Computed values

the gas-phase ligand exchange Nb(CH3)3Cl2 + SiH3N(CH3)2 → Nb(N(CH3)2)(CH3)3Cl + SiH3Cl; transition-state theory with Eckart tunneling on ωB97M-V//ωB97X-D3(BJ) (remark: not checked against measurements); log10 of the per-collision reaction probability at 100 °C in the high-pressure limit: -15.9; log10 of the per-collision reaction probability at 200 °C in the high-pressure limit: -14.0; log10 of the per-collision reaction probability at 300 °C in the high-pressure limit: -12.7; log10 of the per-collision reaction probability at 400 °C in the high-pressure limit: -11.8
the gas-phase abstraction Ir(Me-amd)(CO)2 + CH3 → Ir(CH3NC(CH3)NCH2)(CO)2 + CH4, Me-amd: N,N'-dimethylacetamidinate; transition-state theory with Eckart tunneling on ωB97M-V//ωB97X-D3(BJ) (remark: not checked against measurements); log10 of the per-collision reaction probability at 100 °C in the high-pressure limit: -8.0; log10 of the per-collision reaction probability at 200 °C in the high-pressure limit: -7.3; log10 of the per-collision reaction probability at 300 °C in the high-pressure limit: -6.8; log10 of the per-collision reaction probability at 400 °C in the high-pressure limit: -6.3
gas-phase protolysis MoCp2Cl2 + CH3OH → Mo(CH3O)CpCl2 + CpH; transition-state theory with Eckart tunneling on ωB97M-V//ωB97X-D3(BJ) (remark: this method missed its lab check on rates; needs a change of spin, so may be far slower; another path, which needs no crossing of spins, may set the rate); log_10 Pr (reaction probability per collision, triplet path, HPL, 100 °C): -19.1; log_10 Pr (reaction probability per collision, triplet path, HPL, 200 °C): -16.2; log_10 Pr (reaction probability per collision, triplet path, HPL, 300 °C): -14.2; log_10 Pr (reaction probability per collision, triplet path, HPL, 400 °C): -12.8
the gas-phase ligand exchange MoCp2Cl2 + AlCl3 → MoCpCl3 + AlCpCl2; transition-state theory with Eckart tunneling on ωB97M-V//ωB97X-D3(BJ) (remark: not checked against measurements; one step's saddle wasn't found in DFT; needs a change of spin, so may be far slower; another path, which needs no crossing of spins, may set the rate; the pair may be trapped as a complex); log_10 Pr (reaction probability per collision, triplet path, HPL, 100 °C): -13.6; log_10 Pr (reaction probability per collision, triplet path, HPL, 200 °C): -11.9; log_10 Pr (reaction probability per collision, triplet path, HPL, 300 °C): -10.7; log_10 Pr (reaction probability per collision, triplet path, HPL, 400 °C): -9.9
gas-phase proton-transfer reaction Sn(CH₃)(OH)₃ + H₂O → Sn(OH)₄ + CH₄; transition-state theory with Eckart tunneling on ωB97M-V//ωB97X-D3(BJ) (remark: this method missed its lab check on rates); log10 of the per-collision reaction probability at 100 °C in the high-pressure limit: -22.7; log10 of the per-collision reaction probability at 200 °C in the high-pressure limit: -19.2; log10 of the per-collision reaction probability at 300 °C in the high-pressure limit: -16.7; log10 of the per-collision reaction probability at 400 °C in the high-pressure limit: -14.9
gas-phase ligand exchange Ir(Me-amd)(CO)2 + AlH3 → IrH(CO)2 + AlH2(Me-amd), Me-amd: N,N'-dimethylacetamidinate; transition-state theory with Eckart tunneling on ωB97M-V//ωB97X-D3(BJ) (remark: not checked against measurements; in ωB97M-V at 300 °C it's limited by collisions, so only an upper bound; one step's saddle wasn't found in DFT; part of the path wasn't followed, so the barrier may be higher; overstated, as the saddle lies below the reactants; the pair may be trapped as a complex); log10 of the per-collision reaction probability at 100 °C in the high-pressure limit: 0.0; log10 of the per-collision reaction probability at 200 °C in the high-pressure limit: 0.0; log10 of the per-collision reaction probability at 300 °C in the high-pressure limit: 0.0; log10 of the per-collision reaction probability at 400 °C in the high-pressure limit: 0.0
gas-phase abstraction reaction of F atoms with RhH(CO)₄ to give Rh(CO)₄ and HF; transition-state theory with Eckart tunneling on ωB97M-V//ωB97X-D3(BJ) (remark: not checked against measurements; in ωB97M-V at 300 °C it's limited by collisions, so only an upper bound; overstated, as the saddle lies below the reactants); log10 of the per-collision reaction probability at 100 °C in the high-pressure limit: 0.0; log10 of the per-collision reaction probability at 200 °C in the high-pressure limit: 0.0; log10 of the per-collision reaction probability at 300 °C in the high-pressure limit: 0.0; log10 of the per-collision reaction probability at 400 °C in the high-pressure limit: 0.0
the gas-phase ligand exchange WH2Br3 + SiH4 → WH3Br2 + SiH3Br; transition-state theory with Eckart tunneling on ωB97M-V//ωB97X-D3(BJ) (remark: not checked against measurements; strong spin-orbit coupling is left out); log10 of the per-collision reaction probability at 100 °C in the high-pressure limit: -13.7; log10 of the per-collision reaction probability at 200 °C in the high-pressure limit: -11.8; log10 of the per-collision reaction probability at 300 °C in the high-pressure limit: -10.6; log10 of the per-collision reaction probability at 400 °C in the high-pressure limit: -9.7